compound; symmetry; system; functional; electronic DOS in a window of about ±0.4 eV centered on the Fermi energy [states/eV per atom]
NbPtGe; P21/m; neutral Nb vacancy (next to 5 Ge and 5 Pt), 36-atom cell; optB88-vdW; 0.544
Cd5S4Se; R-3m, No. 166; -; DFT (PBEsol); 0.175
TaNb2C2; R-3m; Mo substituting for Nb, 1 in 14; hybrid DFT (HSE06); 0.333
hP12-WB2; P63/mmc; Al substituting for B (site 2 of 3), 1 in 32; hybrid DFT (HSE06); 0.221
Ca5Ag2Cd; Fmmm, No. 69; substitutional In impurity at the Ag site (In_Ag), 1 in 8; optB88-vdW; 0.762
In5Al; Cmmm; neutral In vacancy (site 1 of 3), 36-atom cell; r²SCAN+SOC; 0.445
HfZr4NbN6; P3m1, No. 156; substitutional H impurity at the N site (H_N) (site 6 of 6), 1 in 18; HSE03; 0.266
TiTa2WN4; P3m1; Pb substituting for Ta (site 1 of 2), 1 in 8; hybrid DFT (HSE06); 0.177